{"formula": "BaLaTe2", "sg": "R-3m", "case": "(10-10) surface, 6.7 Å film", "xc": "HSE06", "remark": "doubtful: it includes the strain energy of another functional's geometry", "surface formation energy [J m⁻²]": 0.73}
{"formula": "tetragonal intermetallic CoNi6Cu", "sg": "P4/mmm, tetragonal", "case": "Ag substituting for Ni (Ag_Ni) (next to 4 Co and 8 Ni), 1 of 24 replaced", "xc": "r2SCAN", "a-axis lattice constant [Å]": 3.524, "unit cell dimension c [Å]": 6.998, "average distance from the impurity site to the 12 nearest atoms [Å]": 2.544, "volumetric strain based on volume per atom [%]": 2.111}
{"formula": "tetragonal Rb4KI5 (rubidium potassium iodide)", "sg": "I4/mmm, tetragonal", "case": "(100) facet, 10.2-Å-thick slab", "xc": "HSE06", "mean nearest-neighbour (NN) spacing [Å]": 3.582, "height difference between the highest and lowest nuclei in the film [Å]": 7.926, "min. internuclear distance [Å]": 3.491}
{"formula": "monoclinic FrAgF5 (francium silver fluoride)", "sg": "C2/m, monoclinic", "case": "(100) facet, 8.9-Å-thick slab", "xc": "r2SCAN", "D(E) averaged from about 0.2 eV below to about 0.2 eV above E_F [states/eV per atom]": 0.070}
{"formula": "Ti2RuAl3", "sg": "P63/mmc", "case": "(10-10) surface, 4.4 Å film", "xc": "HSE06", "remark": "doubtful: it includes the strain energy of another functional's geometry", "surface formation energy [J m⁻²]": 1.75}
{"formula": "Pb2CdS3", "sg": "Immm", "case": "(001) surface, 12.1 Å film", "xc": "HSEsol", "remark": "doubtful: it includes the strain energy of another functional's geometry", "surface formation energy [J m⁻²]": 0.34}
{"formula": "tetragonal intermetallic Ag6ZnGa", "sg": "P4/mmm, tetragonal", "case": "neutral Zn vacancy defect (Vac_Zn), 32-atom simulation cell, with respect to the elemental phases", "xc": "r2SCAN+D4", "defect formation energy [eV]": 0.82}
{"formula": "cubic intermetallic TiAuZn2", "sg": "Fm-3m, cubic", "case": "(110) facet, 4.4-Å-thick slab", "xc": "PBEsol+DMFT", "largest persistent d-electron local moment in the paramagnet [μB]": 0.728, "largest equal-time local magnetic moment of any d shell [μB]": 1.903, "effective mass enhancement": 1.584}